## rhombohedral Hf2Zr2N3 [R3m]
r²SCAN results
remark: doubtful: the average over energy may be far from the value at the Fermi level itself, and can even change the other way
density of states within about 0.4 eV of the Fermi level: 0.428 states/eV per atom

## AgIn12Bi6 [R-3]
r²SCAN results
density of states within about 0.4 eV of the Fermi level: 0.466 states/eV per atom

## tetragonal CrAu6In [P4/mmm], neutral Cr antisite on the In site, periodic cell with 32 atoms
r²SCAN results
remark: not the ground state
density of states within about 0.4 eV of the Fermi level: 0.361 states/eV per atom
spin polarisation near the Fermi level: 3.61 %
net spin moment of the cell: 21.72 μB
largest spin moment on one atom: 4.064 μB

## rhombohedral Zr3Ti5N8 [R-3m], C on the N site (site 3 of 4), 12.5% C-doped
optB88-vdW results
density of states within about 0.4 eV of the Fermi level: 0.381 states/eV per atom

## trigonal Zr3MoRh2 [P-3m1], Au on the Rh site (site 1 of 3), 1 in every 12 substituted
HSE12s results
density of states within about 0.4 eV of the Fermi level: 0.450 states/eV per atom

## monoclinic Zr6AlGa2N3 [C2/m]
r²SCAN results
density of states within about 0.4 eV of the Fermi level: 0.360 states/eV per atom
shear modulus (Hill average): 84.63 GPa
Young's modulus (Hill average): 213.5 GPa
energy of mixing from Zr2GaN and Zr2AlN in the R-3m structure: 4.837 meV/atom
Poisson's ratio (Hill average): 0.262
longitudinal speed of sound in a polycrystal: 6.367 km/s

## rhombohedral Ge2Se3 [R-3m]
SCAN results
density of states within about 0.4 eV of the Fermi level: 0.425 states/eV per atom

## tetragonal NbW3Si8 [P4/mmm]
r²SCAN results
density of states within about 0.4 eV of the Fermi level: 0.186 states/eV per atom